{"compound": "Y2TiRh4As3", "space_group": "P-4m2", "method": "DFT (r2SCAN)", "unscreened intraband plasma energy [eV]": 2.10, "lowest plasmon excitation energy [eV]": 17.20, "solar absorptance at zero transmittance [%]": 51, "luminous transmittance of a 10 nm thick film [%]": 24, "width of the hyperbolic region [eV]": 0.00, "interband ε2 averaged over 800–2500 nm": 25}
{"compound": "Rb", "space_group": "I4_1/amd", "method": "DFT (r2SCAN)", "plasma energy ħω_p [eV]": 3.71, "rms band velocity at the Fermi level [×10⁵ m/s]": 7.66, "resistivity–mean free path product (ρλ) [×10⁻¹⁶ Ω m²]": 28.0, "minimum plasma frequency [eV]": 3.62, "largest principal plasma frequency [eV]": 3.88, "electrical resistivity times electron mean free path (ρ·λ) for transport along the best axis [×10⁻¹⁶ Ω m²]": 26.4, "experiment": "Rb (Im-3m): plasma energy 3.65 eV (from optical plasma edge, core polarisation neglected)"}